Simulation summary

monoclinic zirconium(IV) oxide [P21/c], La–Cl complex (LaZr–ClO), charge -1, spin 1/2, on the O site with 3 Zr at a mean 2.09 Å, about C1 symmetry
functional: r2SCAN on HSE06 geometries
total spin-up minus spin-down population of the Cl atoms: 0.01 electrons
total spin-up minus spin-down population of the La atoms: 0.00 electrons
total spin-up minus spin-down population of the O atoms: 0.28 electrons
total spin-up minus spin-down population of the Zr atoms: 0.70 electrons

elemental silicon, Cl interstitial (Cl_i), charge 0, spin 1/2, about C2 symmetry
functional: r2SCAN on HSE06 geometries
remark: the cell is far too small for this state; sensitive to the k-mesh
total spin-up minus spin-down population of the Cl atoms: 0.01 electrons
total spin-up minus spin-down population of the Si atoms: 1.00 electrons